{"compound": "RuSc5", "space_group": "C2/m", "system": "(001) surface", "method": "r2SCAN+rVV10", "surface formation energy [J m⁻²]": 1.36}
{"compound": "GaLa3SeBr2", "space_group": "P4/mmm", "system": "(001) surface", "method": "r2SCAN+rVV10", "surface formation energy [J m⁻²]": 0.52}
{"compound": "Hf7SiO16", "space_group": "P1", "system": "(01-1) surface", "method": "DFT (r2SCAN)", "surface formation energy [J m⁻²]": 1.26}
{"compound": "MnCo2Ga4", "space_group": "R-3m", "system": "(01-12) surface", "method": "DFT (r2SCAN)", "surface formation energy [J m⁻²]": 1.54}
{"compound": "In3Mg13", "space_group": "P-6m2", "system": "(0001) surface", "method": "DFT (r2SCAN)", "surface formation energy [J m⁻²]": 0.51}
{"compound": "SnCu2Te3", "space_group": "Imm2", "system": "(101) surface", "method": "r2SCAN+rVV10", "surface formation energy [J m⁻²]": 0.42}
{"compound": "W5Mo3", "space_group": "P4/mmm", "system": "(104) surface", "method": "DFT (r2SCAN)", "surface formation energy [J m⁻²]": 3.36}
{"compound": "Ga3Cu5La2", "space_group": "P4mm", "system": "(102) surface", "method": "DFT (r2SCAN)", "surface formation energy [J m⁻²]": 1.18}
{"compound": "Pd4Ca2As3", "space_group": "P-62m", "system": "(11-20) surface", "method": "DFT (r2SCAN)", "surface formation energy [J m⁻²]": 0.87}
{"compound": "Mg4BaSi3", "space_group": "P4/mmm", "system": "(112) surface", "method": "DFT (r2SCAN)", "surface formation energy [J m⁻²]": 0.88}
{"compound": "MoZn35O36", "space_group": "P3m1", "system": "(10-10) surface", "method": "DFT (r2SCAN)", "surface formation energy [J m⁻²]": 1.00}
{"compound": "BiZnPt", "space_group": "F-43m", "system": "(111) surface", "method": "DFT (r2SCAN)", "surface formation energy [J m⁻²]": 0.65}
{"compound": "Ta7B4C4", "space_group": "Immm", "system": "(001) surface", "method": "DFT (r2SCAN)", "surface formation energy [J m⁻²]": 1.67}
{"compound": "Mg3ZnTe4", "space_group": "I-42m", "system": "(110) surface", "method": "r2SCAN+rVV10", "surface formation energy [J m⁻²]": 0.46}
{"compound": "SnSb4Se7", "space_group": "P-3m1", "system": "(10-14) surface", "method": "r2SCAN+rVV10", "surface formation energy [J m⁻²]": 0.34}
{"compound": "Ti2Hf2N3", "space_group": "C2/m", "system": "(201) surface", "method": "DFT (r2SCAN)", "surface formation energy [J m⁻²]": 1.92}